DFT results

At the r²SCAN level, Ta2AuZn [P4/mmm] shows a ρ_calc of 15.74 g/cm³, an avg. NN distance rNN of 2.800 Å, an a of 2.849 Å, a unit-cell edge length c of 8.112 Å and a ⟨dNN⟩ (Zn site, 12-fold coordination) of 2.805 Å.
According to r²SCAN, monoclinic Sc6AsP2Se3 [C2/m] has a ρ_calc of 4.506 g/cm³, an avg. NN distance rNN of 2.676 Å, an a of 12.09 Å, a unit-cell parameter b of 5.402 Å, a unit-cell edge length c of 7.646 Å and a β (conventional cell) of 108.3 degrees.
At the r²SCAN level, cubic ScRuNiIn [F-43m] shows a ρ_calc of 8.423 g/cm³, an avg. NN distance rNN of 2.735 Å, an a of 6.316 Å and a ⟨dNN⟩ (In site, 8-fold coordination) of 2.735 Å.
According to r²SCAN, monoclinic Ga3BN4 [Cm] has a ρ_calc of 5.744 g/cm³, an avg. NN distance rNN of 1.757 Å, an a of 11.14 Å, a unit-cell parameter b of 3.049 Å, a unit-cell edge length c of 5.273 Å and a β (conventional cell) of 117.0 degrees.
At the r²SCAN level, hexagonal ZnSe [P63/mmc] shows a ρ_calc of 6.321 g/cm³, an avg. NN distance rNN of 2.667 Å, an a of 3.780 Å, a unit-cell edge length c of 6.128 Å and a ⟨dNN⟩ (Zn site, 6-fold coordination) of 2.667 Å. When ZnSe (cubic, F-43m) is measured, the density is 5.26 g/cm³.
At the r²SCAN level, hexagonal ZrCuIn [P63mc] shows a ρ_calc of 7.852 g/cm³, an avg. NN distance rNN of 2.681 Å, an a of 4.411 Å, a unit-cell edge length c of 6.768 Å and a ⟨dNN⟩ (Cu site, 7-fold coordination) of 2.720 Å.
At the r²SCAN level, cubic BaLaSc2O6 [Fm-3m] shows a ρ_calc of 5.535 g/cm³, an avg. NN distance rNN of 2.224 Å, an a of 8.216 Å and a ⟨dNN⟩ (Sc site, 6-fold coordination) of 2.054 Å.
According to r²SCAN, WV5N3 [P3m1] has a ρ_calc of 8.268 g/cm³, an avg. NN distance rNN of 2.016 Å, an a of 2.827 Å, a unit-cell edge length c of 13.94 Å and a ⟨dNN⟩ (V site, 3-fold coordination) of 1.999 Å.